Calculated properties

1. h-BN (P63/mmc), -1.2% biaxial strain in the (0001) plane: rev-vdW-DF2 min. optical phonon freq. at Γ (imag. as negative) 47.81 1/cm
2. BaLaZnNbO6 (P1): SevenNet-0 (machine-learned potential) min. optical phonon freq. at Γ (imag. as negative) 100.5 1/cm
3. BaCoAsO6 (P312), on the lattice of BaRhAsO6: DFT-HSE06 min. optical phonon freq. at Γ (imag. as negative) 81.74 1/cm
4. Ag2CdI4 (I-42m), +2.4% biaxial strain in the (100) plane: PET-OMat-S (machine-learned potential) min. optical phonon freq. at Γ (imag. as negative) 28.79 1/cm
5. CdI2-type SiS2 (P-3m1), -1% uniaxial strain along [11-20]: rVV10 min. optical phonon freq. at Γ (imag. as negative) 220.8 1/cm
6. BaAs3 (C2/m): DFT-r2SCAN min. optical phonon freq. at Γ (imag. as negative) 42.82 1/cm
7. In4SnO8 (C2/m): DFT-r2SCAN min. optical phonon freq. at Γ (imag. as negative) 63.95 1/cm, ε∞ (isotropic average) 4.043, orientationally averaged refractive index in the long-wavelength limit 2.011
8. Zr3AgZn2 (P4/mmm): MACE-MPA-0 (machine-learned potential) min. optical phonon freq. at Γ (imag. as negative) 74.58 1/cm
9. ordered Cs0.5Rb0.5H2N (Pm), on the lattice of CsKH4N2: DFT-r2SCAN min. optical phonon freq. at Γ (imag. as negative) 23.24 1/cm, ε∞ (isotropic average) 2.683, orientationally averaged refractive index in the long-wavelength limit 1.638
10. Ag2InSnSb2 (R3m), -2.25% uniaxial strain along [0001]: PET-OMat-S (machine-learned potential) min. optical phonon freq. at Γ (imag. as negative) 25.88 1/cm
11. chalcostibite copper antimony disulfide, -2.4% biaxial strain in the (001) plane: DFT-PBEsol min. optical phonon freq. at Γ (imag. as negative) 29.61 1/cm
12. Fr3CsPt2H4 (Amm2), +3% biaxial strain in the (100) plane, other dimensions held: DFT-r2SCAN min. optical phonon freq. at Γ (imag. as negative) 14.78 1/cm
13. Zr3Ti3Ge2As (P-62m), +2% biaxial strain in the (0001) plane, other dimensions held: DFT-r2SCAN min. optical phonon freq. at Γ (imag. as negative) 130.4 1/cm
14. KB2AsO6 (R-3): DFT-r2SCAN min. optical phonon freq. at Γ (imag. as negative) 122.9 1/cm, ε∞ (isotropic average) 2.818, orientationally averaged refractive index in the long-wavelength limit 1.679, signed birefringence (nε − nω) -0.197
15. Cs2LiAlCl6 (Fm-3m): DFT-r2SCAN min. optical phonon freq. at Γ (imag. as negative) 61.75 1/cm, ε∞ (isotropic average) 2.865, orientationally averaged refractive index in the long-wavelength limit 1.693, signed birefringence (nε − nω) 0.000
16. SrMgPdSi2 (I-4m2): DFT-HSE06 min. optical phonon freq. at Γ (imag. as negative) 106.0 1/cm